Simulation summary

Q: What does PBE give for a substitutional selenium impurity at the bromine site (Se_Br) in RbSn2AsBr2 [P-6m2] (1-in-8 replacement) (remark: doubtful)?
A: The substitutional energy is 1.03 eV.

Task: estimate the PET-MAD-S 1.6 (machine-learned potential) result for a substitutional bismuth impurity at the tellurium site (Bi_Te) in zirconium telluride (ZrTe2) [P-3m1] (1-in-18 doping, with -0.75% equibiaxial strain parallel to (0001)) (remark: doubtful: it includes the strain energy of another functional's geometry).
Answer: substitutional energy 1.54 eV

Task: estimate the PBEsol result for a substitutional sulfur impurity at the phosphorus site (S_P) (next to 4 Mo and 2 Ti) in titanium molybdenum phosphide (TiMoP2) [Imm2] (1-in-18 replacement).
Answer: substitutional energy -0.06 eV

Task: estimate the PBEsol result for a substitutional selenium impurity at the boron site (Se_B) (site 2 of 4) in tungsten molybdenum boride (WMoB4) [R3m] (1-in-16 replacement) (remark: doubtful: it includes the strain energy of another functional's geometry).
Answer: substitutional energy 3.81 eV

Task: estimate the PBEsol result for Mo substituting for Nb in Ba3SrNb2O9 [P-3m1] (1 in 4) (remark: doubtful: it includes the strain energy of another functional's geometry).
Answer: substitutional energy 2.87 eV

Task: estimate the PBEsol result for Ti substituting for Zr in HfZrN2 [P-6m2] (1 in 9).
Answer: substitutional energy 0.48 eV

Q: What does optB88-vdW give for Bi substituting for Co in CoNi2S4 [Fddd] (1 in 4) (remark: doubtful: it includes the strain energy of another functional's geometry)?
A: The substitutional energy is 2.56 eV.

Q: What does PET-OMat-S (machine-learned potential) give for a substitutional arsenic impurity at the sulfur site (As_S) in molybdenite (MoS2) [P63/mmc] (1-in-16 doping, with +1.5% equibiaxial strain parallel to (0001)) (remark: doubtful: it includes the strain energy of another functional's geometry)?
A: The substitutional energy is 1.66 eV.

Q: What does SevenNet-l3i5 (machine-learned potential) give for a substitutional nitrogen impurity at the oxygen site (N_O) in ceria (CeO2) (1-in-16 replacement)?
A: The substitutional energy is 4.94 eV.

Task: estimate the PBEsol result for a substitutional indium impurity at the germanium site (In_Ge) (site 3 of 3) in Ge3Si3N8 [Pm] (1-in-6 replacement).
Answer: substitutional energy 3.31 eV

Task: estimate the PBEsol result for a substitutional indium impurity at the gallium site (In_Ga) in Ga2Al3 intermetallic [C2/m] (1-in-12 replacement) (remark: doubtful: it includes the strain energy of another functional's geometry).
Answer: substitutional energy 0.47 eV

Q: What does r2SCAN give for a substitutional tungsten impurity at the tantalum site (W_Ta) in lithium tantalum niobium oxide (Li2TaNbO6) [R3] (1-in-4 replacement) (remark: doubtful: it includes the strain energy of another functional's geometry)?
A: The substitutional energy is 3.82 eV.

Q: What does WC give for a substitutional germanium impurity at the aluminum site (Ge_Al) (4-fold site) in SrAl4 intermetallic [I4/mmm] (1-in-20 replacement) (remark: doubtful: it includes the strain energy of another functional's geometry)?
A: The substitutional energy is -0.09 eV.

Task: estimate the r2SCAN result for a substitutional tin impurity at the gallium site (Sn_Ga) in gallium aluminum nitride (GaAl2N3) [P3m1] (1-in-4 replacement) (remark: doubtful: it includes the strain energy of another functional's geometry).
Answer: substitutional energy 3.81 eV

Q: What does PBE give for a substitutional niobium impurity at the tungsten site (Nb_W) (site 2 of 3) in tungsten molybdenum silicide (WMoSi4) [P2] (1-in-6 replacement)?
A: The substitutional energy is -0.92 eV.

Task: estimate the r2SCAN result for a substitutional bismuth impurity at the germanium site (Bi_Ge) in GeSiO4 [Cmmm] (1-in-4 replacement).
Answer: substitutional energy 5.82 eV

Q: What does LDA give for a substitutional magnesium impurity at the copper site (Mg_Cu) in calcium copper phosphide (CaCuP) [P63/mmc] (1-in-8 replacement) (remark: doubtful: it includes the strain energy of another functional's geometry)?
A: The substitutional energy is 1.19 eV.

Q: What does PET-OMat-S (machine-learned potential) give for a substitutional cobalt impurity at the manganese site (Co_Mn) in potassium manganese arsenide (KMn2As2) [I4/mmm] (1-in-10 replacement)?
A: The substitutional energy is -0.20 eV.

Task: estimate the r2SCAN result for a substitutional oxygen impurity at the nitrogen site (O_N) (next to 2 Hf and 4 Zr) in hafnium zirconium nitride (Hf3ZrN4) [P4/mmm] (1-in-16 replacement).
Answer: substitutional energy -1.16 eV

Task: estimate the LDA result for Cd substituting for Sn in Ni4AuCuSn2 [R-3m] (1 in 8) (remark: doubtful: it includes the strain energy of another functional's geometry).
Answer: substitutional energy 0.64 eV

Q: What does PBEsol give for a substitutional gallium impurity at the germanium site (Ga_Ge) in SiGe2N4 [I-42d] (1-in-8 replacement)?
A: The substitutional energy is 0.66 eV.

Task: estimate the SevenNet-0 (machine-learned potential) result for a substitutional gallium impurity at the tungsten site (Ga_W) in tungsten nitride (WN) [P63mc] (1-in-18 replacement).
Answer: substitutional energy 0.14 eV

Q: What does PBE give for N substituting for O (3-fold site) in LaSc2RuO6 [R3] (1 in 24) (remark: doubtful: it includes the strain energy of another functional's geometry)?
A: The substitutional energy is 3.00 eV.

Task: estimate the PBEsol result for Mn substituting for Li (next to 1 Cd, 10 Li and 3 Zn) in Li6CdZn [R-3m] (1 in 24).
Answer: substitutional energy 1.02 eV